Computed values

formula  case  theory  remark  result
amorphous Ga-Zn-O with Ga:Zn = 5:1  Ga atom (bonded to 4 O and 1 H; to 5 O without the defect; 1.74 Å from the defect) at an O vacancy holding two H (charge 0; as two H on metals; the missing O was bonded to 3 Ga; nearest metals Ga at 1.7 Å, Ga at 1.9 Å, Ga at 2.1 Å, Zn at 2.9 Å and Ga at 3.0 Å)  LAK on r2SCAN geometries  such values missed their lab check; a learned potential made the glass; the sign means little, as η is near 1  quadrupole coupling C_Q of ⁷¹Ga 20.9 MHz
coherently strained Al0.25Ga0.75N on GaN(0001)  N vacancy (charge -1; 6.2 Å into the GaN from the interface at the N face (000-1) of GaN; nearest its centre are Ga at 1.8 Å, Ga at 1.8 Å and Ga at 1.8 Å) in a stack  PBEsol on HSE06 geometries  atoms' shifts narrowly missed their lab check; one small model of the interface; the alloy is an ordered stand-in  initial-state N 1s binding-energy shift caused by the defect (mean over 4 atoms 3.3 Å from the defect's centre) -0.47 eV; initial-state N 1s binding-energy shift caused by the defect (one atom 3.4 Å from the defect's centre) -0.61 eV
amorphous oxide with a metal composition of In:Ga:Zn = 2:1:3  Zn atom (bonded to 4 O; 3.77 Å from the defect) at interstitial H (charge -1; as H on metal; nearest metals In at 1.8 Å, Ga at 1.9 Å, Zn at 2.5 Å, Zn at 3.2 Å and In at 3.3 Å)  DFT (r2SCAN)  such values missed their lab check; a learned potential made the glass; usually not the lowest form at this charge; includes a lasting rearrangement of the glass  quadrupole coupling C_Q of ⁶⁷Zn 13.8 MHz; field-gradient asymmetry η 0.69
an O vacancy with added H near the interface of amorphous HfO2 on amorphous SiO2  2.0 Å into the amorphous HfO2 from interface 1  HISS  one site in one model; the defect moves or rebonds away from this site; a lower structure may be missing; the passivant doesn't stay bonded at the defect; a nearby site is lower; a lower state of another sort isn't counted; includes a wider rearrangement of the stack; not checked against measurements  binding energy (positive if bound) relative to a free H atom (Fermi level at the VBM of amorphous HfO2) 5.12 eV
second intermediate in the aqueous cleavage of the Sn-O bond of Sn(OH)3-OIn(OH)2(H2O) (a cluster model of an oxide of In, Ga, Zn or Sn, such as IGZO or ITO) by H3PO4  3 further explicit waters, etchant at 1 mol/L, a path on which the metal first binds the new group; at this point: with the bond whole and a new group other than water on the metal  ωB97M-V/SMD//B3LYP-D4  -  Sn-O Wiberg bond order (bond to the leaving group) 0.20; intrinsic atomic orbital charge on the leaving O -0.70 e
KTaO3 with the perovskite structure  film orientation: (111), biaxial strain: -2%, SG: R-3m  HSE06 on r2SCAN+rVV10 geometries  not checked against measurements  calculated band gap 3.6 eV
formation of cyclo[CH2CH2CH2CHCH]* and H* from cyclo[CH2CH2CH2CH2CH]* on the RuAl(110) facet with Al/Ru termination  -  optB88-vdW//rev-vdW-DF2  not checked against measurements  reaction energy (each species adsorbed separately) -0.44 eV
amorphous Ga-Zn-O with Ga:Zn = 1:2  Zn atom (bonded to 4 O; 3.23 Å from the defect) at an O vacancy (charge +2; the missing O was bonded to 1 Ga and 2 Zn; nearest metals Zn at 2.0 Å, Ga at 2.0 Å, Zn at 2.2 Å, Ga at 3.2 Å and Zn at 3.2 Å)  DFT (r2SCAN)  such values missed their lab check; a learned potential made the glass; includes a lasting rearrangement of the glass  quadrupole coupling C_Q of ⁶⁷Zn -9.2 MHz; field-gradient asymmetry η 0.75
reaction Ru(C6H6)(tmm)* → Ru(C6H6)* + tmm* on Ru(0001) precovered with 7.5 NH per nm²  1.59 nm² cell, tmm: trimethylenemethane  harmonic transition-state theory on r2SCAN+rVV10//rev-vdW-DF2  the same calculation in rev-vdW-DF2 missed its lab check on clean surfaces' barriers; the layer has a lower arrangement that the search missed; the barrier may be too high, as the path starts above the reactants' lowest state; may be too fast, as any rise to the separated fragments isn't counted  log10 of the forward rate constant in s⁻¹ (200 °C) -9.8; log10 of the forward rate constant in s⁻¹ (300 °C) -6.0; log10 of the forward rate constant in s⁻¹ (400 °C) -3.4; log10 of the reaction probability per collision from the gas (300 °C, if the layer doesn't block it) -11.3
adsorbate-free Mo (110) facet  N atom (bonded to 2 C and Zr, and to Mo of the surface; one of 3 alike) of intact adsorbed Zr(NEtMe)4, surface coverage 0.65 nm⁻²  PBEsol ΔSCF on r2SCAN+rVV10 geometries  not checked against measurements  core-level N 1s binding-energy shift (relative to N bonded to 2 C and Zr in gaseous Zr(NEtMe)4, after adding the adsorbate-free surface's work function) 0.62 eV
amorphous In-Ga oxide (In:Ga = 1:2)  In atom (bonded to 5 O; 3.59 Å from the defect) at an O vacancy (charge 0; the missing O was bonded to 3 In and 1 Ga; nearest metals Ga at 1.8 Å, In at 2.0 Å, In at 2.0 Å, In at 2.8 Å and In at 3.6 Å)  DFT (r2SCAN)  not checked against measurements; a learned potential made the glass; with the core hole its sign may differ  initial-state In 1s binding-energy shift (relative to its element's mean in the defect-free film) 0.01 eV; initial-state In 1s binding-energy shift (relative to the same atom without the defect) -0.05 eV
(110) surface of silicon with every outermost atom terminated by a single fluorine atom  etch step F2(g) → F (on a further Si) + F (on the site's neighbour Si), with the surface's Si-Si parted (the first reaction of F2 near the Si-Si chain bond of (*Si)(*SiF)2SiF), 1.25 nm² surface cell  r2SCAN+rVV10  -  F-F distance at the transition state (a bond that the reaction breaks) 1.45 Å